DFT results

Task: estimate the DFT (PBEsol) result for hexagonal NpAlGa in P6/mmm, no. 191 ((2,2) superlattice).
Answer: mean density of states in a window of roughly ±0.4 eV centred on E_F 1.593 states/eV per atom, DOS spin polarization near E_F 38.57 % and maximum site-projected spin moment 3.294 μ_B

Q: What does r2SCAN+D3(BJ) give for HfTiV6 in P21/m (2 + 2 superlattice)?
A: The mean density of states in a window of roughly ±0.4 eV centred on E_F is 1.461 states/eV per atom.

Task: estimate the DFT (PBEsol) result for trigonal Ru₃Co₂Ni in P3m1, no. 156.
Answer: mean density of states in a window of roughly ±0.4 eV centred on E_F 1.019 states/eV per atom, DOS spin polarization near E_F -26.63 % and maximum site-projected spin moment 1.756 μ_B

Task: estimate the DFT-LDA result for ZrNiAuAl in P-3m1.
Answer: mean density of states in a window of roughly ±0.4 eV centred on E_F 0.501 states/eV per atom

Task: estimate the DFT (PBEsol) result for trigonal MgPd₃Cu₂ in P3̄m1, no. 164.
Answer: mean density of states in a window of roughly ±0.4 eV centred on E_F 0.257 states/eV per atom

Q: What does vdW-DF3-opt1 give for L12 Ni₃Sn?
A: The mean density of states in a window of roughly ±0.4 eV centred on E_F is 0.868 states/eV per atom.

Q: What does DFT (PBEsol) give for NiAs-type AlAs in P63/mmc?
A: The mean density of states in a window of roughly ±0.4 eV centred on E_F is 0.238 states/eV per atom.

Task: estimate the r2SCAN meta-GGA result for tetragonal CuRuAl₂ in P4/mmm, no. 123 ((2,2) superlattice).
Answer: mean density of states in a window of roughly ±0.4 eV centred on E_F 0.362 states/eV per atom

Q: What does DFT (PBEsol) give for MoWCr4 in F-43m (1 + 1 superlattice)?
A: The mean density of states in a window of roughly ±0.4 eV centred on E_F is 1.332 states/eV per atom.

Task: estimate the r2SCAN meta-GGA result for orthorhombic La₂CuAuIn₂Ga₄ in Pmm2, no. 25 ((1,1) superlattice).
Answer: mean density of states in a window of roughly ±0.4 eV centred on E_F 0.294 states/eV per atom

Q: What does DFT (PBEsol) give for orthorhombic TiNbFe₃Pt₃ in Pmmm, no. 47 ((2,2) superlattice)?
A: The mean density of states in a window of roughly ±0.4 eV centred on E_F is 0.765 states/eV per atom, the DOS spin polarization near E_F is -54.46 % and the maximum site-projected spin moment is 2.462 μ_B.

Q: What does r2SCAN+rVV10 give for TiNi4 in R-3m?
A: The mean density of states in a window of roughly ±0.4 eV centred on E_F is 1.157 states/eV per atom, the DOS spin polarization near E_F is -47.21 % and the maximum site-projected spin moment is 0.810 μ_B.

Task: estimate the LDA+SOC result for rhombohedral Ta₃W₃Au₂ in R3̄, no. 148 ((2,2) superlattice).
Answer: mean density of states in a window of roughly ±0.4 eV centred on E_F 0.898 states/eV per atom

Task: estimate the MS-PBEl result for tetragonal MgAgHf₂Zr₂Pd₂ in P4mm, no. 99 ((1,1) superlattice).
Answer: mean density of states in a window of roughly ±0.4 eV centred on E_F 0.529 states/eV per atom

Q: What does HSE03 give for rhombohedral Zr₃Ta₃Al₂ in R32, no. 155?
A: The mean density of states in a window of roughly ±0.4 eV centred on E_F is 1.015 states/eV per atom.

Q: What does AM05 give for MgMnSe2 in P4/mmm (1 + 1 superlattice) (remark: not the ground state)?
A: The mean density of states in a window of roughly ±0.4 eV centred on E_F is 0.201 states/eV per atom, the DOS spin polarization near E_F is -31.58 % and the maximum site-projected spin moment is 4.461 μ_B.

Q: What does AM05 give for cubic Cr₂Rh in Fd3̄m, no. 227?
A: The mean density of states in a window of roughly ±0.4 eV centred on E_F is 0.913 states/eV per atom.

Task: estimate the DFT-LDA result for orthorhombic Zr₂Ti₂Ag in Cmmm, no. 65 ((1,1) superlattice).
Answer: mean density of states in a window of roughly ±0.4 eV centred on E_F 1.177 states/eV per atom

Task: estimate the HSEsol result for orthorhombic Ti₂Co₂SiGe in Pmc2₁, no. 26 ((4,4) superlattice).
Answer: mean density of states in a window of roughly ±0.4 eV centred on E_F 0.458 states/eV per atom

Q: What does DFT (PBEsol) give for monoclinic TiTaRe₂Mo₂ in Pm, no. 6 ((2,2) superlattice)?
A: The mean density of states in a window of roughly ±0.4 eV centred on E_F is 1.058 states/eV per atom.

Task: estimate the r2SCAN meta-GGA result for rhombohedral Nb₄Ru₂Co₃Pt₃ in R3̄m, no. 166 ((2,2) superlattice).
Answer: mean density of states in a window of roughly ±0.4 eV centred on E_F 1.038 states/eV per atom, DOS spin polarization near E_F -8.43 % and maximum site-projected spin moment 1.712 μ_B

Task: estimate the MGGAC result for Cr2P in Fm-3m.
Answer: mean density of states in a window of roughly ±0.4 eV centred on E_F 0.718 states/eV per atom, DOS spin polarization near E_F -24.55 % and maximum site-projected spin moment 2.899 μ_B

Task: estimate the WC result for YbPtSb in F-43m.
Answer: mean density of states in a window of roughly ±0.4 eV centred on E_F 5.299 states/eV per atom

Task: estimate the HISS result for cubic BaScN₃ in Pm3̄m, no. 221.
Answer: mean density of states in a window of roughly ±0.4 eV centred on E_F 0.840 states/eV per atom

Q: What does HSE06 hybrid DFT give for PtAuIn3 in P2/m (1 + 1 superlattice)?
A: The mean density of states in a window of roughly ±0.4 eV centred on E_F is 0.239 states/eV per atom.

Q: What does HSE06 hybrid DFT give for ZrCoGe in Pnma?
A: The mean density of states in a window of roughly ±0.4 eV centred on E_F is 0.457 states/eV per atom.

Task: estimate the HSE06 hybrid DFT result for TaRh in Pmma.
Answer: mean density of states in a window of roughly ±0.4 eV centred on E_F 0.633 states/eV per atom

Q: What does TM give for Au2Ga in I4/mmm?
A: The mean density of states in a window of roughly ±0.4 eV centred on E_F is 0.287 states/eV per atom.

Task: estimate the r2SCAN meta-GGA result for tetragonal Zr₈NiPtAlGa in P4, no. 75 ((2,2) superlattice).
Answer: mean density of states in a window of roughly ±0.4 eV centred on E_F 1.172 states/eV per atom

Task: estimate the TM result for MgCoPtIn in P4/mmm (2 + 2 superlattice).
Answer: mean density of states in a window of roughly ±0.4 eV centred on E_F 0.631 states/eV per atom

Q: What does HISS give for monoclinic Pd₆SeS in C2/m, no. 12 ((2,2) superlattice)?
A: The mean density of states in a window of roughly ±0.4 eV centred on E_F is 0.242 states/eV per atom.

Task: estimate the r2SCAN meta-GGA result for Y3PSbAs in P4/mmm (1 + 1 superlattice) (remark: doubtful: the k-mesh, or the interpolation on it, may be too coarse).
Answer: mean density of states in a window of roughly ±0.4 eV centred on E_F 0.088 states/eV per atom